Sc₂Rh₃Ga₉(11-1) surface [C2/c, no. 15]; r2SCAN meta-GGA; E_surf 1.54 J m-2
HfSnO₄ [P2₁2₁2, no. 18]; r²SCAN+rVV10; energy relative to competing phases 40 meV per atom
Pb2YSbO6 [C2/c]; G0W0 with spin-orbit coupling; calculated VBM–CBM gap 4.10 eV
Pt₁₅MoS₁₆ [I-4, no. 82], double counting: following, kelvin: 600; r²SCAN+DMFT at 600 K, paramagnetic; DMFT spectral gap in the paramagnetic state 0.0 eV; maximum persistent local magnetic moment along one axis in the paramagnetic state (DMFT) 3.22 μB; largest DMFT instantaneous local moment m_inst along the spin quantisation axis 3.42 μB
K₂BaLa₂Ti₄O₁₃ [I4/mmm, no. 139]; r2SCAN meta-GGA; cell volume per atom 13.1 Å³/atom
Mg₂₅SnSe₂₇ [Imm2, no. 44]; r²SCAN+rVV10; cell volume per atom 20.8 Å³/atom
ordered ScSiTe₁.₅SeS₀.₅ [P1, no. 1]; HSE06 hybrid DFT; calculated VBM–CBM gap 1.70 eV
AcRuO₃ [Pnma, no. 62]; r²SCAN+U; ρ 9.41 g/cc; energy relative to competing phases 7 meV per atom
Ba₆Mg₁₉Al₄ [F-43m, no. 216]; r2SCAN meta-GGA; B_0 29 GPa
Mg₂TaN₃ [Fddd, no. 70]; r2SCAN meta-GGA; ε_elec from r2SCAN 7.35
Y₃AsS₃ [Pm-3m, no. 221]; r2SCAN meta-GGA; enthalpy of formation -2.10 eV atom⁻¹
Sb₂P₉ [C2/c, no. 15]; HSE06 hybrid DFT; calculated minimum direct band gap 1.93 eV; calculated band gap with SOC 1.86 eV
NiAg₆Al₂ [I4/mmm, no. 139]; r2SCAN meta-GGA; cell volume per atom 15.8 Å³/atom
Ba₂GdO₃F [P4/nmm, no. 129]; r2SCAN meta-GGA; enthalpy of formation -3.40 eV atom⁻¹
YAlH₆ [R-3m, no. 166]; r2SCAN meta-GGA; enthalpy of formation -0.35 eV atom⁻¹
OsSiAsP [Pnma]; r2SCAN meta-GGA; enthalpy of formation -0.33 eV atom⁻¹
Lu₂Cu₂O₂(OH)SeS(0001) surface [R-3m, no. 166]; r²SCAN+D4; E_surf 0.25 J m-2
ordered Hg₁₇.₅Cd₀.₅O₁₉ [P1, no. 1]; HSE06 hybrid DFT; enthalpy of formation -0.27 eV atom⁻¹
UCoC [P42/mmc]; r2SCAN meta-GGA; enthalpy of formation -0.08 eV atom⁻¹
Sn5O6 [P21/c]; r²SCAN+rVV10; ρ 6.05 g/cc; E_coh per atom 4.69 eV atom⁻¹
Ti₃Ni₂Si [Fd-3m, no. 227]; GGA-PBEsol; B_0 175 GPa
RhAsSe [R-3]; r²SCAN+rVV10; total magnetic moment per atom 0.00 μB/atom
Li2SnSe3 [Cmc21]; r²SCAN+rVV10; B_0 27 GPa
Cu3TaSe2S2 [Cmm2]; HSE06 hybrid DFT; cell volume per atom 22.7 Å³/atom